Calculated properties

Within mBEEF, MgTiCl6 [P3] is found to have a hole mass (harmonic mean over directions) of 2.419 m_e. Zn5CdGeO8 [Immm] was studied in r2SCAN meta-GGA, where its formation energy equals -1.56 eV/atom. Within PBEsol+DMFT, ZrTaMo4 [Cmmm] is found to have a largest lasting moment of a d shell in the paramagnet of 0.075 μB, a largest instantaneous moment of a d shell of 1.749 μB and a mass enhancement of the quasiparticles of 1.062. Within GFN1-xTB (tight binding), Ag7Ga [Fmmm] is found to have a lowest optical phonon at the zone centre (negative if imaginary) of 51.45 cm⁻¹.